Simulation summary

1. monoclinic SnSi$_9$ in Cm, #8, neutral tin on the silicon site (site 9 of 9), supercell size: 30 atoms: PBE0 calculated widest DOS gap near the Fermi level E$_F$ 1.176 eV, calculated energy gap between occupied and unoccupied states 1.176 eV
2. Zn2SeS in P-4m2, As substituting for S, 1 in 8: DFT-PBE (remark: doubtful) energy of substitution 2.25 eV
3. orthorhombic TiHfSrBaO$_6$ in Pmmm, #47: SevenNet-0+D3(BJ) (machine-learned potential) E$_f$ -3.36 eV per atom
4. zinc-blende HgSe in F-43m, (110) surface, 4.3 Å film: DFT-HSE06 electron affinity (EA) 3.93 eV